First-principles data

* cubic Na3Ga3W2O12 (Ia-3d, cubic): r²SCAN E_f -2.21 eV per atom
* orthorhombic Ac2CdO4 (Pbca, orthorhombic): r²SCAN net spin moment 0.00 Bohr magnetons per atom
* monoclinic MgAl6O10 (Cm, monoclinic): r²SCAN net spin moment 0.00 Bohr magnetons per atom
* cubic CdRe2O8 (Pa-3, cubic): HSE calculated bandgap energy 6.04 eV
* monoclinic Cd3Te2Se (Cc, monoclinic): r2SCAN+rVV10 electron band mass 0.10 mₑ
* trigonal Ca4Bi9CdSbO30 (P3, trigonal): r2SCAN+rVV10 decomposition energy (negative if stable) 47 meV atom⁻¹
* Li2SrBi3TcO13 (P-3): vdW-DF-cx net spin moment 0.00 Bohr magnetons per atom
* tetragonal KIrO4 (I4_1/a, tetragonal): r²SCAN density 4.81 g/cm³, decomposition energy (negative if stable) 102 meV atom⁻¹, atomization energy per atom 4.15 eV per atom
* triclinic CaBi7V8O32 (P1, triclinic): HSE calculated band gap including spin-orbit coupling 1.25 eV
* triclinic (C3AsN3F8)3(C3AsN3IF7) (P1, triclinic), (101) slab: r2SCAN+rVV10 γ_surf 0.11 J/m2
* monoclinic Mg (P2/m, monoclinic): r2SCAN+rVV10 net spin moment 0.00 Bohr magnetons per atom
* monoclinic Ba3Sc2N4 (C2/c, monoclinic): r²SCAN net spin moment 0.00 Bohr magnetons per atom
* rhombohedral Y2Te2S (R-3m, rhombohedral): HSE calculated bandgap energy 1.27 eV
* magnesiochromite (MgCr2O4): r2SCAN+U shear modulus μ 77 GPa, Young's modulus 202 GPa
* monoclinic ZnAlSiN3 (P2_1, monoclinic): r²SCAN calculated bandgap energy 4.11 eV
* La2OCl4 (P21/m): HSE calculated bandgap energy 5.02 eV